Simulation summary

| compound | symmetry | theory | remark | magnetic moment per atom [μB/atom] |
|---|---|---|---|---|
| scheelite-type calcium molybdate | I4_1/a, no. 88 | HSE | - | 0.00 |
| Pb(VO)2(PO4)2 | P2_1/c, no. 14 | r2SCAN+U | the magnetic order is undecided | 0.13 |
| SrLaTiO4 (strontium lanthanum titanium oxide) | P4/nmm, no. 129 | r²SCAN | - | 0.00 |
| ScFeGe (scandium iron germanide) | P-62m, no. 189 | r²SCAN | - | 0.00 |
| CsRb2CuO2 | I4/mmm | HSE | - | 0.00 |
| beryllium silicon nitride | Pmc2_1, no. 26 | r²SCAN | - | 0.00 |
| HgIBr | P42mc | r2SCAN+D3 | - | 0.00 |
| GdSeCl | Pmmn, no. 59 | r2SCAN+rVV10 | - | 0.00 |
| NaAuTe (sodium gold telluride) | P6_3/mmc, no. 194 | HSE06+D3 | - | 0.00 |
| intermetallic Cs2InBi | P4_1, no. 76 | r²SCAN | - | 0.00 |
| cobalt metagermanate | Fdd2, no. 43 | r2SCAN+U | the magnetic order is undecided | 0.60 |
| hafnium dioxide | I4/mmm, no. 139 | GGA-PBE | - | 0.00 |
| KCu4Te4 (potassium copper telluride) | Pmma, no. 51 | r²SCAN | - | 0.00 |
| intermetallic Co2ZnAl4 | C2/m, no. 12 | r²SCAN | - | 0.05 |
| TiV6Ge6 (titanium vanadium germanide) | P6/mmm, no. 191 | r²SCAN | - | 0.00 |
| CaBe2As2 (calcium beryllium arsenide) | P-3m1, no. 164 | r2SCAN+rVV10 | - | 0.00 |
| LiMnGe2O6 | C2/c, no. 15 | r2SCAN+U | - | 0.40 |
| Ca2AlSbO6 | P2_1/c, no. 14 | r²SCAN | - | 0.00 |
| SrPbBr4 (strontium lead bromide) | P-1, no. 2 | r2SCAN+rVV10 | - | 0.00 |
| Cs2KBiCl6 (cesium potassium bismuth chloride) | P4_2/m, no. 84 | r2SCAN+rVV10 | - | 0.00 |
| K3VSe4 (potassium vanadium selenide) | Pnma, no. 62 | r2SCAN+rVV10 | - | 0.00 |
| hafnium diselenide | P-3m1, no. 164 | GGA-PBE | - | 0.00 |
| Li2MnSnS4 (lithium manganese tin sulfide) | Pc, no. 7 | r²SCAN | - | 0.00 |
| Y2AlGe2 (yttrium aluminum germanide) | P4/mbm, no. 127 | r²SCAN | - | 0.00 |